| compound | space group | case | functional | ΔE vs. the undeformed cell [meV atom⁻¹] | shear stress [GPa] |
|---|---|---|---|---|---|
| Ba3Ga3Si2NbO14 | P321, trigonal | +1.8% shear strain between [1-100] and [0001] | PBEsol | 0.784 | 0.983 |